DFT results

CuAlBi in P63mc
functional: PET-OMAD-S (machine-learned potential)
C44: 10.94 GPa
Poisson's ratio from the Hill-averaged bulk and shear moduli: 0.366
polycrystalline longitudinal elastic wave velocity vl: 3.251 km s⁻¹
vt (polycrystal): 1.495 km s⁻¹
θD^el: 181.4 K

Mg2CoSn in No. 194, +2% uniaxial strain along [11-20]
functional: DFT-HSE06
volume per atom: 18.0 Å³ per atom

NbNi3 in No. 223
functional: PET-OMAD-S (machine-learned potential)
frequency of the lowest Γ-point optical mode (negative values denote imaginary frequencies): 80.48 1/cm

WNi2 in No. 191
functional: DFT-PBEsol
frequency of the lowest Γ-point optical mode (negative values denote imaginary frequencies): 106.8 1/cm

AuInAt4 in No. 82
functional: DFT-PBEsol
hole effective mass (harmonic mean over directions): 0.318 m₀
modulus of rigidity (Hill average): 5.55 GPa
VRH-averaged elastic modulus E: 14.07 GPa
C11: 13.68 GPa
C12: 6.75 GPa

ordered Zn0.75Cd0.25At2 in No. 164
functional: rVV10
CBM effective mass: 0.09 m₀

TaVW2 in No. 10
functional: DFT-PBEsol
remark: without LO-TO splitting
ω_max(Γ): 276 1/cm

ZnTe in F-43m, +6.75% shear strain between [001] and [110]
functional: DFT-r2SCAN
strain energy per atom: 13.69 meV per atom
shear stress τ: 2.273 GPa

FeB-type titanium monoboride
functional: DFT-r2SCAN
frequency of the lowest Γ-point optical mode (negative values denote imaginary frequencies): 256.5 1/cm

La2NiO2 in No. 139, on the lattice of La2NiN2
functional: DFT-r2SCAN
calculated energy gap: 0.00 eV

MgLu2GeO6 in No. 146, -2.4% biaxial strain in the (0001) plane
functional: SevenNet-0 (machine-learned potential)
volume per atom: 11.2 Å³ per atom

Cu2AlBSe4 in I-4
functional: DFT-r2SCAN
hole effective mass (harmonic mean over directions): 0.496 m₀

NbB3 in R-3m
functional: optB88-vdW
heat of formation: -0.41 eV atom⁻¹

SnHfO3 in No. 160
functional: DFT (LDA)
hole effective mass (harmonic mean over directions): 0.793 m₀
modulus of rigidity (Hill average): 60.06 GPa
VRH-averaged elastic modulus E: 158.2 GPa
C11: 267.9 GPa
C12: 136.3 GPa

LaPtSb in No. 216
functional: DFT-r2SCAN
C44: 17.53 GPa
Poisson's ratio from the Hill-averaged bulk and shear moduli: 0.364
polycrystalline longitudinal elastic wave velocity vl: 3.688 km s⁻¹
vt (polycrystal): 1.706 km s⁻¹
θD^el: 191.6 K

PbAl2Si2O8 in P-3
functional: DFT (LDA)
remark: doubtful
hole effective mass (harmonic mean over directions): 3.509 m₀